First-principles data

Formula; Case; Method; Si–Si_LG distance (LG: leaving group) [Å]
third intermediate in the aqueous cleavage of the Si-Si bond of SiH2(NH2)-SiH3 (a cluster model of silicon-rich nitride) by F⁻; "3 further explicit waters, etchant at 1 mol/L, associative path; at this point: adduct"; B3LYP-D4/C-PCM; 2.451
first intermediate of Si-Si bond rupture in the silicon model cluster Si(SiH3)(OH)2-SiH3 by OH⁻ in water; "6 further explicit waters, etchant at 1 mol/L, associative path; at this point: adduct"; B3LYP-D4/C-PCM; 2.384
the intermediate in the aqueous cleavage of the Si-Si bond of SiHF-Si on an edge of a ten-atom cage cut from silicon and capped with H, as on a (100) face (a cluster model of silicon) by HF with H3O⁺; "3 further explicit waters, etchant at 1 mol/L, its parts already together, associative path; at this point: adduct"; B3LYP-D4/C-PCM; 2.355
the intermediate in the aqueous oxidation of the Si-Si bond of Si(OH)3-Si(SiH3)(GeH3)2 (a cluster model of SiGe) by HO2⁻; "3 further explicit waters, etchant at 1 mol/L, multistep oxidation; at this point: adduct"; B3LYP-D4/C-PCM; 2.382